a-Al2O3-coated a-In3GaZn2O8, Al atom (bonded to 3 O at 1.81 to 1.84 Å and 1 Al at 2.77 Å; 1.5 Å from the defect's centre; 2.0 Å into the amorphous Al2O3 from the interface) at an O vacancy (charge 0; 2.1 Å into the amorphous Al2O3 from the interface) in a stack | r2SCAN ΔSCF on HSE06 geometries (remark: atoms' shifts narrowly missed their lab check; one small model of the interface; the frozen core made Al's shifts 12% off in test molecules) | core-level Al 2p binding-energy shift (relative to the same atom without the defect): -0.41 eV
a-Al2O3-coated a-InGaZnO4, Al atom (bonded to 5 O at 1.72 to 1.95 Å; 2.5 Å from the defect's centre; 3.3 Å into the amorphous Al2O3 from the interface) at an O vacancy with added S (charge +4; 5.3 Å into the amorphous Al2O3 from the interface) in a stack | PBEsol ΔSCF on HSE06 geometries (remark: atoms' shifts narrowly missed their lab check; one small model of the interface; includes a wider rearrangement of the stack; atoms move off their sites; the frozen core made Al's shifts 12% off in test molecules) | core-level Al 2p binding-energy shift (relative to the same atom without the defect): 1.84 eV | initial-state part of the Al 2p shift (relative to the same atom without the defect): 1.88 eV | final-state (screening) part of the Al 2p shift (relative to the same atom without the defect): -0.04 eV
monoclinic ZrO2 in P21/c, Al on Zr's site next to Ge on Zr's site, charge -3, atom: Al with 6 O at 1.86 to 2.07 Å, part of the defect | HSE06 ΔSCF on r2SCAN geometries (remark: such values missed their lab check, which had only other elements) | core-level Al 2p binding-energy shift (relative to Al on Zr's site at charge -1): -0.41 eV
wurtzite AlN in P63mc, S on N's site next to Zn on Al's site, charge 0, atom: Al with 3 N at 1.86 Å and 1 S at 2.23 Å, 2.2 Å from the defect | r2SCAN ΔSCF (remark: such values missed their lab check, which had only other elements) | core-level Al 2p binding-energy shift (relative to the perfect crystal): 0.21 eV | initial-state part of the Al 2p shift (relative to the perfect crystal): 0.31 eV | final-state (screening) part of the Al 2p shift (relative to the perfect crystal): -0.10 eV
rhombohedral LaAlO3 in R-3c, no. 167, calcium-nitrogen pair (CaLa–NO), charge +2, atom: Al with 5 O at 1.73 to 2.10 Å and 1 N at 1.84 Å, 1.8 Å from the defect | PBEsol ΔSCF on r2SCAN geometries (remark: such values missed their lab check, which had only other elements) | core-level Al 2p binding-energy shift (relative to the perfect crystal): 0.18 eV
alpha-Al2O3 in R-3c, no. 167, hafnium-vacancy pair (HfAl–VO), charge -3, atom: Al with 3 O at 1.93 to 2.35 Å and 1 Hf at 2.51 Å, 1.3 Å from the defect | PBEsol ΔSCF on r2SCAN geometries (remark: such values missed their lab check, which had only other elements) | core-level Al 2p binding-energy shift (relative to the perfect crystal): -3.60 eV
a-HfO2-coated a-Al2O3, Al atom (bonded to 5 O at 1.84 to 1.93 Å; 4.0 Å from the defect's centre; 5.0 Å into the amorphous Al2O3 from the other interface) at interstitial H (charge +1; 4.9 Å into the amorphous Al2O3 from the interface) in a stack | HSE06 ΔSCF (remark: atoms' shifts narrowly missed their lab check; one small model of the interface; the frozen core made Al's shifts 12% off in test molecules) | core-level Al 2p binding-energy shift (relative to the same atom without the defect): 0.73 eV
cubic Y2O3 in Ia-3, no. 206, aluminum-zirconium pair (AlY–ZrY), charge +1, on the Y site with 6 O at 2.28 Å and the Y site with 6 O at 2.25 to 2.33 Å, atom: Al with 4 O at 1.81 to 1.91 Å, part of the defect | r2SCAN ΔSCF (remark: such values missed their lab check, which had only other elements) | core-level Al 2p binding-energy shift (relative to Al on Y's site at charge 0): 0.41 eV | initial-state part of the Al 2p shift (relative to Al on Y's site at charge 0): 0.40 eV | final-state (screening) part of the Al 2p shift (relative to Al on Y's site at charge 0): 0.01 eV
cubic diamond (C), aluminum-germanium pair (AlC–GeC), charge +1, atom: Al with 9 C at 1.77 to 2.18 Å and 1 Ge at 2.25 Å, part of the defect | PBEsol ΔSCF on r2SCAN geometries (remark: such values missed their lab check, which had only other elements; one k-point can split like atoms by about 0.3 eV) | core-level Al 2p binding-energy shift (relative to Al on C's site at charge -1): 4.90 eV
AlAs, vacancy-hydrogen pair (V_As–H_i), charge -2, atom: Al with 3 As at 2.49 to 2.61 Å and 1 Al at 2.67 Å, bonded to the defect's own Al | PBEsol ΔSCF on r2SCAN geometries (remark: such values missed their lab check, which had only other elements; one k-point can split like atoms by about 0.3 eV) | core-level Al 2p binding-energy shift (relative to the perfect crystal): -1.19 eV